## SiO2 on Si(001) under 1.5% biaxial tension, Si atom (bonded to 3 O at 1.61 to 1.63 Å and 1 Si at 2.35 Å; 0.5 Å into the Si from the interface) in a stack
HSE06 ΔSCF results
remark: atoms' shifts narrowly missed their lab check; one small model of the interface; the frozen core made Si's shifts 12% too large in test molecules
Si 2p core-level shift with respect to the mean binding energy in the silicon interior: 2.14 eV